DFT results

## hexagonal Nb₂CN [P6̄m2], chlorine substitutional on carbon (Cl_C), 1 in every 8 substituted
hybrid DFT (HSE06) results
substitution energy: 2.95 eV

## monoclinic Ba₂N₆BrCl [Pm]
PBEsol+D3 results
remark: doubtful: it includes the strain energy of another functional's geometry
energy of mixing from BaN3Cl and BaN3Br in the P21/m structure: 4.022 meV/atom

## trigonal NbCoP [P31m], neutral vacant phosphorus site (Va_P) (9-fold site), vs. pure elements, 27 atoms/cell
DFT (PBEsol) results
formation energy: 2.77 eV

## tetragonal Nb₂TiMoC₄(100) slab [I4̄m2], d_slab = 11.0 Å
DFT (r2SCAN) results
mean distance to the nearest neighbour: 2.132 Å
distance between the film's outermost nuclei: 9.003 Å
shortest distance between two atoms: 2.023 Å

## monoclinic Ge₅S₂Se₂Te(010) slab [Cm], d_slab = 5.9 Å
HISS+SOC results
calculated smallest direct gap: 1.224 eV

## Ca2Ta2Ni11Pd [I4/mmm]
MACE-MPA-0 (machine-learned potential) results
formation energy: -0.14 eV/atom

## monoclinic ordered Ti₄Al₀.₅Ga₂.₅ [C2/m]
SevenNet-0 (machine-learned potential) results
volume: 16.5 Å³/atom

## orthorhombic GeSi₈C₃ [Pmm2], neutral vacant silicon site (Va_Si) (site 2 of 5), supercell size: 48 atoms
r2SCAN+rVV10 results
density of states within about 0.4 eV of the Fermi level: 0.160 states/eV per atom

## RbFeSe2 [C2/c], As substituting for Se, 1 in 16
hybrid DFT (HSE06) results
lattice constant a: 7.635 Å
lattice constant b: 12.39 Å
lattice constant c: 5.803 Å
mean distance from the doped site to its 2 nearest neighbours: 2.403 Å
change in volume per atom: 0.111 %

## hexagonal Hf₃Pt₂NiAl₃ [P6̄2m]
MACE-MPA-0 (machine-learned potential) results
bulk modulus: 163 GPa

## tetragonal PuOBr(100) slab [P4/nmm], d_slab = 8.1 Å
PBEsol+U results
ionization potential: 5.04 eV

## triclinic HfTi₂N₃ [P1̄], neutral vacant nitrogen site (Va_N) (site 2 of 4), vs. pure elements, 24 atoms/cell
DFT (r2SCAN) results
formation energy: 3.15 eV

## monoclinic NiSb₇Te₆ [Cm], dopants far apart
DFT (r2SCAN) results
remark: doubtful: it includes the strain energy of another functional's geometry
interaction energy of the pair (negative for attraction): -0.400 eV

## monoclinic InAl₂As₃ [Cc], lead substitutional on aluminum (Pb_Al) (site 1 of 2), 1 in every 12 substituted
DFT (r2SCAN) results
lattice constant a: 7.169 Å
lattice constant b: 12.44 Å
lattice constant c: 7.168 Å
mean distance from the doped site to its 4 nearest neighbours: 2.762 Å
change in volume per atom: 2.523 %

## PdAgF4 [P21/c], neutral Pd-on-Ag antisite, 24-atom cell, from the pure elements
PET-OMat-S (machine-learned potential) results
formation energy: 0.73 eV

## rhombohedral ZnIn₂SnO₆ [R3], neutral zinc antisite on the indium site (Zn_In) (site 1 of 2), supercell size: 40 atoms
r2SCAN+D3(BJ)-ATM results
net spin moment of the cell: 1 μB
largest spin moment on one atom: 0.110 μB